Simulation summary

Cs2CdGeS3O (space group P1, No. 1) by SCAN+rVV10 (remark: doubtful: it includes the strain energy of another functional's geometry) -> mixing enthalpy with respect to I-4 Cs2CdGeO4 and I-4 Cs2CdGeS4 11.19 meV per atom